| Formula | Symmetry | System | Functional | Remark | Result |
|---|---|---|---|---|---|
| amorphous indium gallium zinc oxide with an atomic ratio of In:Ga:Zn = 1:3:2 | - | Ga atom (bonded to 5 O at 1.87 to 2.07 Å), defect-free, melt-quenched sample 8 | r²SCAN with semicore states | such values missed their lab check; a learned potential made the glass | ⁷¹Ga C_Q 12.1 MHz |
| one additional O atom incorporated in an amorphous Cu50Ta50 matrix | - | mean over cells, equilibrium with ideal triplet O2 gas at half occupancy of the most stable site | RPBE on rescaled r²SCAN geometries | not checked against measurements; the glass itself settled at a site, which makes this unsure; a most stable site has a host atom moved to another place, and a lower one may have been missed; a learned potential made the glass | decimal logarithm of the gas-phase pressure in bar at 25 °C -106.6; decimal logarithm of the gas-phase pressure in bar at 100 °C -83.3; decimal logarithm of the gas-phase pressure in bar at 400 °C -42.0 |
| reconstruction of clean monoclinic HfO2(001) in which 2 Cl were then put in place of O at 2.8 per nm² | - | recoil ejection of HfCl from the surface, outward normal kick, whole HfCl moiety with shared ligands, anchored by 4 Hf-O, 1 Hf-Cl and 1 Cl-Hf bonds, Hf 3.39 Å below the highest atom, 1.06 nm² cell, 0 K | RPBE on r²SCAN geometries | not checked against measurements | energy cost of removing a neutral HfCl group with both fragment and surface held rigid 18.31 eV |
| gaseous Zn(CH2tBu)Cl | - | name: chloro(neopentyl)zinc | binary-encounter-Bethe (BEB) theory on G0W0 levels//ωB97X-D3(BJ) | not checked against measurements | σ_ion (total, electron impact, 12 eV) 0.436 Å²; σ_ion (total, electron impact, 15 eV) 2.63 Å²; σ_ion (total, electron impact, 20 eV) 7.22 Å²; σ_ion (total, electron impact, 30 eV) 13.9 Å²; σ_ion (total, electron impact, 50 eV) 19.4 Å²; σ_ion (total, electron impact, 70 eV) 20.6 Å² |
| Lu-doped wurtzite GaN with Lu on 33.3% of cation sites | - | (0001) film, biaxial strain ε = +2%, one quasi-random cation arrangement in a Ga32Lu16N48 cell | r²SCAN+rVV10 | - | calculated density 7.546 g/cm³; effective polar optical phonon frequency in the plane normal to c 486 cm-1; effective polar phonon frequency (∥ c) 405 cm-1 |
| SiCl2* on Si-terminated Mo3Si(110) precovered with 14.8 Si*/nm² | - | 1.35 nm² of surface per periodic cell | rev-vdW-DF2 | this method missed its lab check on clean surfaces; an adsorbed state may be short-lived; the layer has a lower arrangement that the search missed | energy of adsorption (negative = exothermic) -1.87 eV; ΔE_ads relative to the clean surface (positive = weaker adsorption) 0.50 eV |
| amorphous SiO2 with 4.1 F atoms/nm² | - | C atom (bonded to 2 H, N and C) of intact adsorbed (3-aminopropyl)triethoxysilane, adsorption density 0.69 nm⁻² | HSE06 ΔSCF on r²SCAN+rVV10 geometries | not checked against measurements; one small patch, and a learned potential made the glass; the surface is metastable, as it has a lower form | core-level C 1s binding-energy shift (relative to C bonded to 2 H, N and C in gaseous APTES) 0.99 eV |
| Ge dangling bond (back-bonds to two Ge and one Si) near the interface of SiO2 on strain-relaxed Si0.25Ge0.75(001) | - | 0.5 Å into the Si0.25Ge0.75 from interface 2, total charge +1, reaction: Ge-H → bare Ge + H in a nearby bond | HISS | one path at one site in one model; the products have a lower arrangement; the same calculation in HSE06 missed its lab check | final-state energy vs. neutral passivated site plus a hole at EV of Si0.25Ge0.75 1.94 eV |
| the gas-phase protolysis TiH2Br2 + H2 → TiH3Br + HBr | - | - | collision-limit rate theory on ωB97M-V//ωB97X-D3(BJ) | this method missed its lab check on rates; no saddle was found, and the real rate may be far lower | common logarithm of an upper bound on the second-order rate coefficient in cm³ molecule⁻¹ s⁻¹ at 100 °C in the infinite-pressure limit -34.7; common logarithm of an upper bound on the second-order rate coefficient in cm³ molecule⁻¹ s⁻¹ at 200 °C in the infinite-pressure limit -29.1; common logarithm of an upper bound on the second-order rate coefficient in cm³ molecule⁻¹ s⁻¹ at 300 °C in the infinite-pressure limit -25.4; common logarithm of an upper bound on the second-order rate coefficient in cm³ molecule⁻¹ s⁻¹ at 400 °C in the infinite-pressure limit -22.8 |
| Si(110) surface with each topmost Si atom bonded to one F atom | - | etch step (*Si)(*SiF)2SiF + H2O(g) → (*Si)(*SiF)2Si(OH) + HF(g) (H2O replacing F), computational cell spanning 1.25 nm² in the surface plane | HSE06-D3(BJ)//r²SCAN+rVV10 | its k-points omit Γ, so the gap may be too wide | lowest unoccupied energy level of the slab relative to vacuum after the reaction step and removal of any gaseous product -4.81 eV |
| beta-silicon nitride | P63/m, hexagonal | (Ti_Si–C_Si) defect complex, charge 0, atom: N with 1 C at 1.47 Å, 1 Si at 1.75 Å and 1 Ti at 1.92 Å, 1.5 Å from the defect | PBEsol ΔSCF on r²SCAN geometries | such values missed their lab check | N 1s XPS chemical shift vs. the equivalent site in the defect-free crystal -0.05 eV; N 1s core-level shift with respect to the site-averaged pristine bulk value -0.34 eV |
| diamond(100)-(2×1), with one H on each dimer atom, after replacing 4.0 H per nm² by Br | - | 1.01 nm² cell | rev-vdW-DF2//r²SCAN+rVV10 | r2SCAN+rVV10 missed its lab check on level shifts | surface-modification-induced change in vacuum level relative to the electrostatic potential at the slab center 1.39 eV |